Simulation summary

According to r2SCAN+SOC, the (010) face of monoclinic V5Pd (#12) (9.1 Å film) (remark: doubtful: it includes the strain energy of another functional's geometry) has a surface energy of 2.82 J/m2.

At the LDA level, the (100) face of tetragonal Nb4W5 (#139) (14.4 Å film) (remark: doubtful: it includes the strain energy of another functional's geometry) shows a surface energy of 4.17 J/m2.

According to GGA-PBEsol, the (001) face of monoclinic FePt3Ga (#15) (4.4 Å film) has a surface energy of 1.66 J/m2.

At the HSE03 level, the (10-11) surface of Ta3C2 (R-3c) (9.0 Å film) (remark: doubtful: it includes the strain energy of another functional's geometry) shows a surface energy of 3.52 J/m2.

According to OFR2, the (10-10) face of rhombohedral LiInSe2 (LISe) (#166) (11.2 Å film) (remark: doubtful: it includes the strain energy of another functional's geometry) has a surface energy of 0.85 J/m2.

At the r²SCAN level, the (100) face of orthorhombic BaSrAu4 (#71) (9.5 Å film) shows a surface energy of 0.75 J/m2.

At the SevenNet-l3i5 (machine-learned potential) level, the (001) face of monoclinic TaNi6Cu5 (#10) (12.2 Å film) shows a surface energy of 1.39 J/m2.

At the r2SCAN+rVV10 level, the (110) face of tetragonal MnNiN2 (#122) (6.0 Å film) shows a surface energy of 1.76 J/m2.